According to DD-PBE0 on HSE06 geometries, V_N-P_N in gallium nitride (charge 0, spin 1/2, about Cs symmetry, nucleus: Ga with 4 N at 1.93 to 1.94 Å, 6.19 Å from the atom with the most spin) has a nuclear quadrupole coupling constant (NQCC) of gallium-69 of 3.42 MHz and a local spin population from Voronoi analysis of 0.011 electrons.